First-principles data

When Tc2Al [I4/mmm] (-0.75% uniaxial strain along [001]) is calculated with r²SCAN (remark: without LO-TO splitting), the ω_max(Γ) is 351 cm^-1.